DFT results

rock-salt ScN (Fm-3m)
functional: PBE
Poisson's ratio (Hill average): 0.191
longitudinal speed of sound in a polycrystal: 9.767 km/s
transverse speed of sound in a polycrystal: 6.035 km/s
elastic Debye temperature: 877.9 K
lab value: Debye temperature = 721 K

Ba2SnTiO6 (P4/mmm, #123), +1% biaxial strain parallel to (110), zero out-of-plane strain
functional: PBE
calculated smallest direct gap: 1.678 eV